First-principles data

## Sc₄Ni₃PtSe₁₄ (space group R-3m, rhombohedral)
mBEEF results
remark: doubtful: it includes the strain energy of another functional's geometry
energy of mixing from Sc2Ni2Se7 and Sc2Pt2Se7 in the Fd-3m structure: 3.322 meV/atom

## Sc₄NiPt₃Se₁₄ (space group R-3m, rhombohedral)
r2SCAN meta-GGA results
energy of mixing from Sc2Ni2Se7 and Sc2Pt2Se7 in the Fd-3m structure: 4.322 meV/atom